Computed values

Q: What does r²SCAN+D4 give for ZrH4Si2O4 (P-4m2)?
A: The magnetization M is 0.00 μB/atom.

Task: estimate the r²SCAN+rVV10 result for LaCsS<sub>2</sub> (P6<sub>3</sub>/mmc).
Answer: magnetization M 0.00 μB/atom

Task: estimate the HSEsol result for Tl4SiS4 (Cc).
Answer: magnetization M 0.00 μB/atom

Q: What does PBE give for calcium ruthenium trioxide (CaRuO<sub>3</sub>) (Pnma)?
A: The magnetization M is 0.40 μB/atom.